complex of one oxygen vacancy and 2 hydrogen atoms near the interface of orthorhombic-phase Hf$_{0.5}$Zr$_{0.5}$O$_{2}$(100) on amorphous Al$_{2}$O$_{3}$, within non-crystalline Al$_{2}$O$_{3}$, 0.7 Å from interface no. 1 by HSE (remark: one site in one model; a lower structure may be missing; not checked against measurements) → binding energy (positive if bound) relative to 2 separate atoms of interstitial H 5.4 Å into the amorphous Al2O3 (Fermi level at mid-gap of orthorhombic Hf0.5Zr0.5O2) -0.90 eV